Formula & Case & Method & Remark & Nuclear quadrupole coupling constant (NQCC) of gallium-69 [MHz] & Voronoi spin population of the atom [electrons] \\
\hline
α-gallium nitride & Al_Ga-F_N, charge +1, spin 1/2, about Cs symmetry, nucleus: Ga with 3 N at 1.94 Å, with the most spin & r2SCAN on HSE06 geometries & this charge is never the stable one & 34.6 & 0.332 \\